First-principles data

* TaS<sub>2</sub> (tantalum(IV) sulfide) (Pa-3): DFT (LDA) mass density 7.656 g/cc, mean distance to the closest neighbouring atom 2.448 Å, unit-cell edge length a 5.968 Å, average distance from the S site to its 3 nearest neighbors 2.448 Å; vs measured: TaS2 (phase not stated): density = 6.86 g/cm³
* CoAl3 (P4/mmm), +2.4% biaxial strain in the (001) plane: DFT-r2SCAN mean atomic volume 14 Å^3/atom